* Nb8O9N7 in P1: r2SCAN B0 261 GPa
* NaAlSi in P4/nmm: r2SCAN B0 44 GPa
* SrNpO4 in Cmmm: r2SCAN B0 103 GPa
* CsScAl4CTe2Se4 in I-4m2: r2SCAN B0 65 GPa
* Ag8Al7MoF32 in P-1: r2SCAN B0 59 GPa
* NaGa2HfSiN5 in Pm: r2SCAN B0 154 GPa
* Sr5V3O13 in P63/m: r2SCAN B0 74 GPa
* CaCuSbS3 in Pmn21: r2SCAN+rVV10 B0 38 GPa
* ThMo2O8 in P4/mcc: r2SCAN B0 30 GPa
* SrTiSiO5 in C2/c: r2SCAN B0 140 GPa
* Ba5NiBi2 in Pbam: r2SCAN B0 24 GPa
* BaNi2Co2O8 in P2/m: r2SCAN+U+rVV10 B0 97 GPa
* Na3BO3 in P63/m: r2SCAN B0 55 GPa
* TiCu2Zn in Fm-3m: r2SCAN B0 148 GPa
* monoclinic CuO: r2SCAN+U+rVV10 B0 118 GPa
* CoAu7Bi4Sb12 in R-3: r2SCAN B0 79 GPa